Calculated properties

the AlAs3Ga2(010) surface (Imm2) (12.2 Å slab) was studied in PBE, where its valence band maximum below the vacuum level equals 5.08 eV.
Within PBE, a 2D sheet of Hf3S4SeTe is found to have an electron affinity χ of 4.95 eV.
Silicon substituting for nitrogen in a sheet of BN (on 1 of 16 sublattice sites) was studied in PBEsol, where its net magnetic moment of the simulation cell (spin only) equals 1 μ_B and its largest atomic spin magnetic moment equals 0.247 μ_B.
Within PBEsol, the half-Heusler PtSbY(110) surface (13.9 Å slab) is found to have an electron work function of 3.62 eV.
The (010) surface of Sc3AlN4 (C2/m) (7.7 Å film) was studied in HSEsol, where its valence band maximum below the vacuum level equals 3.96 eV.
Within LDA, As2K2Ni (Cmcm) (remark: doubtful: the gap is so narrow that the bands may be crossed or inverted) is found to have a calculated energy band gap of 0.03 eV.
Within PBEsol, the InN5Sc4(100) surface (C2/m) (4.6 Å slab) is found to have a surface energy of 3.38 J m⁻².
Germanium substituting for arsenic in AsF6Sb (Pm) (on 1 of 4 sublattice sites) was studied in PBE+D3, where its net magnetic moment of the simulation cell (spin only) equals 1 μ_B and its largest atomic spin magnetic moment equals 0.477 μ_B.
BaO6SrTeZn (F-43m) was studied in revPBE, where its directionally averaged hole effective mass (harmonic mean) equals 1.166 m₀.
The (0001) surface of InCu3O2 (R-3m) (13.1 Å film) was studied in PBE, where its calculated energy band gap equals 0.42 eV.
LiI3O8 (P-4) was studied in r2SCAN, where its calculated energy band gap equals 3.58 eV.
Within r2SCAN, phosphorus substituting for sulfur in a sheet of CNb2S2 (dopant: P, 7.14%) is found to have an out-of-plane distance between the outermost atoms of 5.704 Å, a mean dopant–neighbour distance over the 3 closest atoms of 2.524 Å and a ΔA_atom/A_atom of -0.330 %.
Within r2SCAN, a 2D sheet of BiBr2CrS2 (Pmm2) (1 layer thick) (remark: doubtful) is found to have a valence band maximum below the vacuum level of 6.67 eV.
Gallium substituting for palladium in CdLi2Pd (Fm-3m) (on 1 of 8 sublattice sites) was studied in PBEsol, where its density of states within about 0.4 eV of the Fermi energy equals 0.313 states/eV per atom.
AlInN2 (Pna21) was studied in PET-OMAD-S+D3(BJ) (machine-learned potential), where its E_f equals -0.81 eV atom⁻¹.
Within HSE06@PBE, Pb2HfZrO6 (R3m) is found to have a calculated max. energy gap near E_F of 4.124 eV and a calculated HOMO-LUMO gap of 4.124 eV.